Formula; Symmetry; System; Functional; Remark; Result
NiSi (nickel monosilicide); Pnma; Rh substitutional on Ni; r²SCAN; not checked against measurements; "formation energy relative to that of Rh's most stable site (extreme Ni-rich limit, where a native defect costs no energy) 0.00 eV; formation energy relative to that of Rh's most stable site (extreme Si-rich limit, where a native defect costs no energy) 0.00 eV; formation energy relative to that of Rh's most stable site (chemical potentials midway between their two extremes) 0.00 eV"
bare Rh(111) slab; -; C atom (bonded to 3 H and C) of intact adsorbed BuSH, θ = 1.01 nm⁻²; RPBE ΔSCF on r2SCAN+rVV10 geometries; "not checked against measurements; at best metastable, as a reacted form is lower"; core-level C 1s binding-energy shift (relative to C bonded to 3 H and C in gaseous BuSH, after adding the adsorbate-free surface's work function) -1.25 eV
the gas-phase dissociative ionization e⁻ + GeH4 → GeH3 + H⁺ + 2 e⁻; -; -; ωB97M-V//ωB97X-D3(BJ); not checked against measurements; thermochemical threshold energy at 0 K 17.01 eV
loss of the N(CH3)2 ligand from Mo(N(CH3)2)* to the Mo(321) surface, leaving Mo*; -; -; harmonic transition-state theory on RPBE//rev-vdW-DF2; -; "log10 of the forward rate constant in s⁻¹ (200 °C) 8.3; log10 of the forward rate constant in s⁻¹ (300 °C) 9.0; log10 of the forward rate constant in s⁻¹ (400 °C) 9.6; log10 of the backward rate constant in s⁻¹ (300 °C, per site at unit coverages) 5.8"
Ta substituting for Ni at the Σ5 (310)[001] symmetric tilt grain boundary in CsCl-type NiAl; -; 1.29 solute atoms per nm²; PBEsol + Landauer transport; "the same calculation in r2SCAN missed its lab check on pure metals' clean boundaries; may not be converged"; "specific resistance added to the clean boundary's 0.39 fΩ m²; specific resistance 0.946 fΩ m²; mean electron reflection probability 48.8 %; Landauer conductance per area 0.5154 ×10¹⁵ S/m²"
a 3-layer stack of InSe in AbbA BaaB AbbA stacking; -; sites lettered from the bottom, anions in capitals; LDA; not checked against measurements; "mean electrostatic potential at layer 2's atoms minus layer 1's (from the bottom) 15.9 mV; mean electrostatic potential at layer 3's atoms minus layer 2's (from the bottom) -15.8 mV"
adsorbate-free W(110) surface; -; ordered monolayer of the phosphonic acid C18H39O3P (R-PO(OH)2 → RPO3* + H2, R = octadecyl), molecules packed at 3.54 per nm², 1 to a cell; rev-vdW-DF2; this kind of calculation missed its lab check; monolayer thickness (from the uncoated surface's top atom to the molecules', not counting H) 17.3 Å
Hf(N(CH3)2)2(NH3) adsorbed on Hf/N-terminated HfN(100); -; -; rev-vdW-DF2; the program warned about an electronic state; "shortest bond from adsorbate Hf to surface N 2.12 Å; shortest bond from adsorbate Hf to surface Hf 3.11 Å; shortest bond from adsorbate N to surface Hf 2.34 Å; longest Hf-N bond length within the adsorbate 2.39 Å; longest C-N bond length within the adsorbate 1.47 Å"
bare Ir(111); -; reaction MoO2Cl2 → MoO2Cl* + Cl*, 1.02 nm² cell; optB88-vdW//r2SCAN+rVV10; "r2SCAN+rVV10 missed its lab check on barriers; a higher saddle may lie on the way"; "transition-state energy (relative to the separated reactants) -1.81 eV; largest barrier from a minimum on the path itself 0.04 eV"
Pca2₁ ZrO2 with 3.12% Ca on cation sites, compensated by vacancies on 1.56% of O sites; -; Zr31CaO63 SQS (one configuration), (111) film strained biaxially by -2%, collective polarization reversal, o-t-o path; r2SCAN+rVV10; not checked against measurements; "switching barrier 31.2 meV per formula unit; energy of the reversed state relative to the start, with the dopants left in place 20.2 meV per formula unit; spontaneous polarization (half the charge switched along c) 51.7 μC/cm²; spontaneous polarization (normal to the film) 30.8 μC/cm²"
gas-phase reaction AuMe3(C2H4) → AuMe3 + C2H4; -; -; r2SCAN-D4//PBE0-D3(BJ); this method missed its lab check; bond dissociation enthalpy at 298 K 81.6 kJ/mol
IrCl2Br⁺ + Br + 2e⁻ channel in electron ionization of gaseous IrCl2Br2; -; -; ωB97M-V//ωB97X-D3(BJ); "not checked against measurements; a ground state's spin is unsure"; thermochemical threshold energy at 0 K 11.18 eV
a shorted capacitor of polar (Pca21) Hf0.5Zr0.5O2 (001) between Ti-ended TiN(111) electrodes; -; 8 cation planes thick, ordered alloy, rock-salt TiN strained to fit the film, abrupt single-domain model, polarization counted from cubic fluorite, with 1 O added for each outermost cation at its top interface, polarized toward the top interface; TASK on r2SCAN+rVV10 geometries; "the same calculation in HSE06 missed its lab check; a band edge is near the Fermi level in r2SCAN+rVV10, so carriers may spill into the film"; "electron barrier (interface that the polarization points away from) 1.09 eV; electron barrier (interface that the polarization points toward) 0.35 eV; hole barrier (interface that the polarization points away from) 4.25 eV; hole barrier (interface that the polarization points toward) 4.99 eV"
helium–copper neutral-atom pair in isolation; -; head-on impact, CM-frame energies, lowest electronic state obtained; scalar-relativistic r2SCAN; not checked against measurements; "distance of closest approach (at 1000 eV) 0.223 Å; distance of closest approach (at 3000 eV) 0.1239 Å"
heavily tin-doped β-Ga2O3 (C2/m) with dopants occupying 4.17% of the gallium sites (1.6×10²¹ atoms/cm³); -; ordered array of neutral impurities, 6 nearest-neighbor O, pure host's r2SCAN lattice, local symmetry Cs, spin-orbit coupling neglected; r²SCAN; not checked against measurements; dopant scattering potential for electrons (rms matrix element times cell volume, between states 0.67 Å⁻¹ apart and 1.21 eV from the band edge) 73 eV Å³
neutral aqueous hydrolysis of Si(OH)3–OSiH3 (a cluster mimicking SiO2) at the Si–O bond; -; no further explicit waters, etchant at 1 mol/L, associative path; LC-ωPBE-D3(BJ)/SMD//B3LYP-D4; "this method missed its lab check; the change with temperature is unreliable"; "log10 of the Eyring rate per bond in s⁻¹ (80 °C, in pure water) -9.2; log10 of the Eyring rate per bond in s⁻¹ (160 °C, in pure water) -6.1"
H interstitial in amorphous InGaZnO4 (cooling rate 270 K/ps); -; net charge -1, hydroxide with Zn–O = 2.03 and 2.08 Å, Ga–O = 2.04 Å, shortest noncovalent H···O distance 1.66 Å; r²SCAN; "a learned potential made the glass; this method's wavenumbers just missed their lab check"; "harmonic O-H stretch wavenumber 3157 cm-1; O-H bond length 0.991 Å; Bader charge of H 0.61 e"
the reaction RuO3(OH)* → RuO4* + H* on Ru(0001); -; -; harmonic transition-state theory on RPBE//rev-vdW-DF2; -; "log10 of the forward rate constant in s⁻¹ (200 °C) 4.5; log10 of the forward rate constant in s⁻¹ (300 °C) 6.0; log10 of the forward rate constant in s⁻¹ (400 °C) 7.0; log10 of the backward rate constant in s⁻¹ (300 °C, per site at unit coverages) 3.7"
amorphous Si3N4 with 4.3×10¹⁴ cm⁻² NH2 and 4.3×10¹⁴ cm⁻² NH; -; reaction NH2* + iPrOH → OiPr* + NH3 (iPrOH = isopropanol), surface cell area 1.16 nm²; r2SCAN+rVV10; "not checked against measurements; its edge-sharing tetrahedra may be unusually reactive; one patch of a glass that a learned potential made; the slab has a lower form"; "reaction energy (from the separated reactants to the adsorbed products) -1.24 eV; reaction energy (from the separated reactants to the separated products) -0.71 eV; desorption energy of the gaseous product 0.53 eV"
O vacancy with 2 added F atoms near the amorphous HfO2/amorphous In3GaZn2O8 interface; -; distance from interface 1 into the amorphous In3GaZn2O8: 6.4 Å; HSE06; "one site in one model; a lower structure may be missing; not checked against measurements"; "binding energy (positive if bound) relative to 2 free F atoms (Fermi level at the VBM of amorphous In3GaZn2O8) 2.69 eV; binding energy (positive if bound) relative to 2 free F atoms (Fermi level at mid-gap of amorphous In3GaZn2O8) 4.96 eV; binding energy (positive if bound) relative to 2 free F atoms (Fermi level at the CBM of amorphous In3GaZn2O8) 7.22 eV"
aqueous reaction Si(NH2)2F-NHSiH3 + HF2⁻ (Si–N scission, SiN_x cluster model); -; 1 further explicit water, etchant at 1 mol/L, associative path; ωB97M-V/SMD//B3LYP-D4; "this method missed its lab check; probably overstates the barrier, as another protonated group would leave first; with so few waters the separated reactants lie too high, so the etchant seems too reactive; ωB97M-V's Si-N barriers are far below those from measured etch rates"; "Gibbs energy barrier at 25 °C (largest rise from the reactants or any minimum reached first) 47.8 kJ/mol; log10 of the Eyring rate per bond in s⁻¹ (25 °C, 1 mol/L of etchant) 4.4"
gas-phase dissociative electron attachment e⁻ + ZrCl3(OPh) → ZrCl2(OPh)⁻ + Cl; -; -; ωB97M-V//ωB97X-D3(BJ); not checked against measurements; thermochemical threshold energy at 0 K 3.73 eV
hydrogen-terminated germanium (110) with one Ge-H bond per top-layer atom; -; etch step (*Ge)(*GeH)2GeH + HF(g) + NH3(g) → (*Ge)(*GeH)2GeF + H2(g) + NH3(g) (HF replacing H, with NH3 as the proton's relay), cell area 1.36 nm²; transition-state theory on RPBE//r2SCAN+rVV10; r2SCAN+rVV10 missed its lab check on barriers; "log10 of the rate constant of crossing the barrier in s⁻¹ (from the adsorbed state, 25 °C) -14.3; log10 of the rate constant of crossing the barrier in s⁻¹ (from the adsorbed state, 250 °C) -3.2; log10 of the rate constant of crossing the barrier in s⁻¹ (from the adsorbed state, 600 °C) 2.7"
the gas-phase abstraction ScCl3 + CH3 → ScCl2 + CH3Cl; -; -; r2SCAN-D4//ωB97X-D3(BJ); the same calculation in ωB97M-V missed its lab check on transition metals' reaction enthalpies; reaction enthalpy at 298 K 175.0 kJ/mol
ordered Hf0.5Zr0.5O2; Pc; Al substitutional on Hf, polar orthorhombic phase, Hf and Zr in alternate (001) planes, charge 0, spin 1/2, about C1 symmetry, nucleus: Hf with 7 O at 2.04 to 2.27 Å, 3.73 Å from the atom with the most spin; HSE06; "a lower, rearranged state exists; the isotropic part lacks core polarization"; "principal ¹⁷⁷Hf hyperfine value (smallest in size) -3.66 MHz; principal ¹⁷⁷Hf hyperfine value (middle in size) -3.98 MHz; principal ¹⁷⁷Hf hyperfine value (largest in size) -4.02 MHz"
an isolated pair of neutral Ca and Ti atoms; -; lowest electronic state found, spin-unrestricted; scalar-relativistic CCSD(T); unlike r2SCAN's; "net number of unpaired spins (0.35 Å apart) 0.00; net number of unpaired spins (0.9 Å apart) 2; net number of unpaired spins (1.6 Å apart) 0.00; net number of unpaired spins (1.8 Å apart) 0.00; net number of unpaired spins (2.4 Å apart) 2"
Si2H6 adsorbed on Si-terminated MnP-type RhSi(011) (axes b < a < c); -; -; rev-vdW-DF2; some starts fell apart, so it may be short-lived; "shortest bond from adsorbate H to surface Rh 1.70 Å; shortest bond from adsorbate Si to surface Rh 2.34 Å; shortest bond from adsorbate Si to surface Si 2.59 Å; shortest bond from adsorbate H to surface Si 1.70 Å; longest Si-H bond length within the adsorbate 1.78 Å; Si-Si bond length within the adsorbate 2.35 Å"
polar orthorhombic (Pca21) HfO2 with Pb on 6.25% of the cation sites and compensating vacancies on 3.12% of the O sites; -; stress-free, one quasi-random Hf30Pb2O62 cell, single domain, axis 1 the long one and 3 along the polarization as counted from fluorite; HSE06; not checked against measurements; "piezoelectric constant e33 -1.17 C/m²; piezoelectric constant e31 -1.90 C/m²; piezoelectric constant e32 -1.57 C/m²; piezoelectric constant e15 -0.34 C/m²; piezoelectric constant e24 0.45 C/m²"
process AsOI2(g) + e⁻ → AsOI(g) + I⁺(g) + 2e⁻; -; -; B2GP-PLYP-D3(BJ)//ωB97X-D3(BJ); not checked against measurements; thermochemical threshold energy at 0 K 10.59 eV
otherwise hydrogen-terminated Si(001) 2x1 surface with rebonded SB-type steps; -; reaction AsH2C(CH3)3(g) → AsHC(CH3)3* + H* (dissociative adsorption) at two neighbouring rebonded atoms at a step's foot (bare Si and bare Si), 4.73 nm² supercell; HSE06-D3(BJ)//r2SCAN+rVV10; not checked against measurements; "adsorption energy before reaction (negative if bound) -1.55 eV; reaction energy (from the separated reactants to the product) -3.12 eV"
amorphous Ga-Zn oxide (Ga:Zn = 2:1); -; "Zn atom (bonded to 4 O; 2.54 Å from the defect) at interstitial H (charge +1; as a hydroxyl; nearest metals Zn at 2.2 Å, Zn at 2.4 Å, Zn at 2.5 Å, Ga at 2.7 Å and Zn at 2.9 Å)"; LAK on r2SCAN geometries; "such values missed their lab check; a learned potential made the glass"; quadrupole coupling C_Q of ⁶⁷Zn 23.3 MHz
amorphous multicomponent oxide with In, Ga and Zn cations in a mole ratio of 1:1:4; -; "O atom (bonded to 1 Ga and 3 Zn; 3.43 Å from the defect) at an O vacancy (charge 0; the missing O was bonded to 1 In, 1 Ga and 2 Zn; nearest metals Ga at 1.6 Å, Zn at 1.7 Å, In at 2.4 Å, Zn at 2.6 Å and Zn at 3.3 Å)"; r²SCAN; "not checked against measurements; a learned potential made the glass; with the core hole its sign may differ"; "initial-state O 1s binding-energy shift (relative to its element's mean in the defect-free film) 0.36 eV; initial-state O 1s binding-energy shift (relative to the same atom without the defect) -0.17 eV"